{"formula": "double perovskite Sr2AlNbO6", "case": "aluminum on the niobium site, Δμ at the growth limit of lowest defect ΔHf", "xc": "r2SCAN with HSE06 band edges", "defect formation enthalpy with the Fermi energy at midgap [eV]": -0.21}
{"formula": "Tl3Zn2VF9", "sg": "P-3m1", "xc": "r2SCAN+SOC", "MCA constant [MJ/m³]": -0.0025, "magnetic anisotropy energy (MAE) [meV per magnetic atom]": -0.0034}
{"formula": "LaPdAuGa2", "sg": "P4/nmm", "xc": "r2SCAN", "electric field gradient Vzz at Au [×10²¹ V/m²]": 2.61, "ηQ(Au)": 0.00, "magnitude of e²qQ/h at the Au site [MHz]": 34.6, "max. NQR freq. (Au) [MHz]": 17.3}
{"formula": "Rb3Fe2H9", "sg": "P6_3/mmc", "xc": "HSE06", "calculated min. direct gap [eV]": 2.98}